Computed values

Sc3Ru2IrAl3 (P-62m), (10-10) surface, 11.7 Å film
functional: rev-vdW-DF2
work function: 3.58 eV

monoclinic K₂SrCd₂O₄ (C2/m, monoclinic)
functional: HSE06 hybrid DFT
shortest distance between two atoms: 2.088 Å

alpha-Cu₂V₂O₇(0 1 0) surface, film thickness 10.2 Å
functional: DFT (PBEsol)
remark: not the ground state
work function: 6.45 eV

monoclinic SrCa₅Te₆ (C2/m, monoclinic), Bi atom occupying a Te lattice site (site 1 of 2), 1/18 substitution
functional: HSE06 hybrid DFT
remark: doubtful: a missing or small moment may come from starting with too little spin, or none
theoretical widest gap near the Fermi level: 1.835 eV
theoretical gap between filled and empty levels: 0.000 eV

orthorhombic Co₅NiCu₂ (Pmm2, orthorhombic), neutral Co-on-Cu antisite defect (next to 10 Co and 2 Cu), 32-atom host supercell
functional: AM05
density of states within about 0.4 eV of the Fermi level: 1.136 states/eV per atom
spin polarisation near the Fermi level: -64.58 %
net spin moment of the cell: 36 μB
largest spin moment on one atom: 1.611 μB

Nb2Al3Pt3 (Pmmn)
functional: DFT (PBEsol)
energy of formation: -0.57 eV per atom

tetragonal NaI₃O₈ (P-4, tetragonal), P atom occupying an O lattice site (site 4 of 4), with 6.25% phosphorus
functional: HSE06 hybrid DFT
lattice constant a: 8.491 Å
lattice constant c: 5.910 Å
mean distance from the doped site to its nearest neighbour: 2.400 Å
change in volume per atom: 7.152 %

rhombohedral TiNiAl₅ (R3m, rhombohedral), Hf atom occupying a Ti lattice site, 1/4 substitution
functional: r2SCAN meta-GGA
lattice constant a: 2.863 Å
lattice constant c: 45.36 Å
mean distance from the doped site to its 12 nearest neighbours: 2.870 Å
change in volume per atom: 1.460 %